DFT results

[r²SCAN (on a learned potential's structures, which DFT didn't relax again where its forces were small, with any size correction from that potential's own relaxations)] AlGa₂InO₆ in P2₁/m, ion: H, by: interstitial, directions: 1: hydrogen interstitial migration energy along the most favorable pathway = 0.13 eV
[r²SCAN+U (on a learned potential's structures, which DFT didn't relax again where its forces were small, with any size correction from that potential's own relaxations)] V₂Al₄O₉ in P-3c1: hydrogen interstitial migration energy along the most favorable pathway = 0.79 eV
[r²SCAN (on a learned potential's structures, which DFT didn't relax again where its forces were small, with any size correction from that potential's own relaxations)] CrNa₂O₄ in Fddd, ion: H, by: interstitial, directions: 1: hydrogen interstitial migration energy along the most favorable pathway = 0.41 eV
[r²SCAN+U (on a learned potential's structures, which DFT didn't relax again where its forces were small, with any size correction from that potential's own relaxations)] VAl₃O₆ in P2₁/m, ion: H, by: interstitial, directions: 1: hydrogen interstitial migration energy along the most favorable pathway = 0.18 eV
[r²SCAN+U (on a learned potential's structures, which DFT didn't relax again where its forces were small, with any size correction from that potential's own relaxations)] Mo₂MnMgO₈ in C2/m, ion: H, by: interstitial, directions: 1: hydrogen interstitial migration energy along the most favorable pathway = 0.11 eV